Calculated properties

With TM, we obtain for Cd3Hg3S2Se4 in P-3m1 a mean density of states in a window of roughly ±0.4 eV centred on E$_{F}$ of 0.312 states/eV per atom. With HSE, we obtain for Sn$_{3}$TaSe$_{6}$Te$_{2}$ in P2/m a mean density of states in a window of roughly ±0.4 eV centred on E$_{F}$ of 0.192 states/eV per atom. With HSE, we obtain for MnNi$_{5}$ in P2/m a mean density of states in a window of roughly ±0.4 eV centred on E$_{F}$ of 0.283 states/eV per atom, a DOS spin polarization near E$_{F}$ of -24.58 % and a largest local magnetic moment (spin contribution) of 3.985 μB. Calculations on Lu2InSn3O6 in C2/m (-3% biaxial strain in the (010) plane, other dimensions held) with HSEsol+SOC yield a mean density of states in a window of roughly ±0.4 eV centred on E$_{F}$ of 0.108 states/eV per atom, an E$_{strain}$ of 29.90 meV per atom and a mean in-plane normal stress in the tension-positive convention of -10.88 GPa. With LDA, we obtain for Ta$_{4}$Cu$_{2}$Ni in Cmmm a mean density of states in a window of roughly ±0.4 eV centred on E$_{F}$ of 0.867 states/eV per atom and a Ta$_{4}$Cu$_{3}$–Ta$_{4}$Ni$_{3}$ mixing energy (P6/mmm endmembers as reference) of 15.10 meV per atom. Calculations on AuCu$_{4}$In$_{2}$Sn in Pmm2 with r2SCAN+SOC yield a mean density of states in a window of roughly ±0.4 eV centred on E$_{F}$ of 0.355 states/eV per atom. Calculations on NbPt$_{3}$S$_{6}$Se$_{2}$ in P3m1 with rVV10 yield a mean density of states in a window of roughly ±0.4 eV centred on E$_{F}$ of 0.281 states/eV per atom. With SG4, we obtain for AgPS in Pnma (+2.4% biaxial strain in the (001) plane) a mean density of states in a window of roughly ±0.4 eV centred on E$_{F}$ of 0.088 states/eV per atom, an E$_{strain}$ of 5.561 meV per atom and a mean in-plane normal stress in the tension-positive convention of 1.828 GPa. Calculations on Y2ScN2 in Cm with r2SCAN+rVV10 yield a mean density of states in a window of roughly ±0.4 eV centred on E$_{F}$ of 0.365 states/eV per atom and a Sc$_{3}$N$_{2}$–Y$_{3}$N$_{2}$ mixing energy (P$\bar{3}$m1 endmembers as reference) of 57.38 meV per atom. With r²SCAN, we obtain for 3R-NbS$_{2}$ a mean density of states in a window of roughly ±0.4 eV centred on E$_{F}$ of 0.702 states/eV per atom. With MVS, we obtain for Ba$_{3}$Hg$_{2}$Cd$_{2}$As$_{4}$ in P$\bar{3}$m1 a mean density of states in a window of roughly ±0.4 eV centred on E$_{F}$ of 0.370 states/eV per atom. With PBEsol+SOC, we obtain for Fe3Co2 in Fmmm a mean density of states in a window of roughly ±0.4 eV centred on E$_{F}$ of 0.946 states/eV per atom, a largest local magnetic moment (spin contribution) of 2.539 μB and a maximum absolute local orbital moment of 0.070 μB. Calculations on magnetite (Fe$_{3}$O$_{4}$) in Fd$\bar{3}$m (at 10 GPa) with HSE yield a mean density of states in a window of roughly ±0.4 eV centred on E$_{F}$ of 0.213 states/eV per atom and a DOS spin polarization near E$_{F}$ of -100 %. Calculations on LaHgHfAs$_{3}$ in P2$_{1}$/m with HSE yield a mean density of states in a window of roughly ±0.4 eV centred on E$_{F}$ of 0.187 states/eV per atom. With r²SCAN, we obtain for Au$_{3}$Sn$_{6}$BiSb$_{2}$ in C2/m (-1.5% uniaxial strain along [001]) a mean density of states in a window of roughly ±0.4 eV centred on E$_{F}$ of 0.430 states/eV per atom. Calculations on NiPdCu$_{8}$In$_{2}$ in Immm with vdW-DF2 yield a mean density of states in a window of roughly ±0.4 eV centred on E$_{F}$ of 0.409 states/eV per atom. Calculations on HfTiNbGa in Cmm2 with GGA-PBEsol yield a mean density of states in a window of roughly ±0.4 eV centred on E$_{F}$ of 1.020 states/eV per atom. With HSE, we obtain for Zr2O in P-3m1 a mean density of states in a window of roughly ±0.4 eV centred on E$_{F}$ of 0.244 states/eV per atom and a maximum zone-centre vibrational frequency of the computational cell of 419.4 1/cm. With HSE06+D3(BJ), we obtain for WTiSe$_{3}$Te in P3m1 a mean density of states in a window of roughly ±0.4 eV centred on E$_{F}$ of 0.250 states/eV per atom. With LDA, we obtain for InScTi$_{2}$Ag$_{2}$ in I4mm a mean density of states in a window of roughly ±0.4 eV centred on E$_{F}$ of 1.287 states/eV per atom and a largest local magnetic moment (spin contribution) of 0.000 μB. With MS2, we obtain for AlB2-type ZrB$_{2}$ in P6/mmm a mean density of states in a window of roughly ±0.4 eV centred on E$_{F}$ of 0.103 states/eV per atom. With GGA-PBEsol, we obtain for Sc$_{3}$In$_{2}$Sn in P4/mmm a mean density of states in a window of roughly ±0.4 eV centred on E$_{F}$ of 0.945 states/eV per atom and a maximum zone-centre vibrational frequency of the computational cell of 240.7 1/cm. Calculations on NbW4TiC6 in P-6m2 with r²SCAN yield a mean density of states in a window of roughly ±0.4 eV centred on E$_{F}$ of 0.389 states/eV per atom, a DOS spin polarization near E$_{F}$ of 15.12 % and a largest local magnetic moment (spin contribution) of 0.347 μB. With HSE, we obtain for TaV$_{2}$Pd$_{9}$ in P$\bar{3}$m1 a mean density of states in a window of roughly ±0.4 eV centred on E$_{F}$ of 0.207 states/eV per atom, a DOS spin polarization near E$_{F}$ of 23.65 % and a largest local magnetic moment (spin contribution) of 2.037 μB.